compound; symmetry; system; functional; remark; result
LaY2LuO6; Pm; neutral O vacancy (next to 2 La and 2 Y), 30-atom cell, from the pure elements; SevenNet-l3i5+D3(BJ) (machine-learned potential); -; defect formation enthalpy ΔH_f 7.0 eV
GeSiO4(100) surface; Cmmm; t_film = 12.1 Å; PBE; doubtful: it includes the strain energy of another functional's geometry; E_surf 1.0 J/m2
Cd2AsBr; P3m1; Ga replacing Cd (4-fold site), substituted fraction x = 1/18; PBEsol; -; "theoretical largest E_g near the Fermi energy 0.243 eV; theoretical ε(lowest unoccupied) − ε(highest occupied) 0.000 eV"
ilmenite-type zinc metagermanate; R-3; -; PBE; -; theoretical E_g 2.1 eV
Hf3ZrTi2N6; Pm; -; PBE; -; D(E) averaged from about 0.4 eV below to about 0.4 eV above E_F 0.352 states/eV per atom
germanium(II) telluride; -; (11-20)-oriented film, ≈8 Å thick, Ge → Sn substitution at the outermost Ge sites; LDA; -; ionization energy 4.5 eV
elemental iron; -; (001)-oriented film, slab thickness of about 13 Å; PBEsol; -; total magnetic moment per atom 2.3 μ_B/atom
Sc4AlN5; I4/mmm; -; SevenNet-0 (machine-learned potential); -; "Hill shear modulus 115.8 GPa; polycrystalline Young's modulus (Hill) 291.2 GPa; C11 371.9 GPa; C12 118.2 GPa; C13 126.1 GPa; C33 317.5 GPa"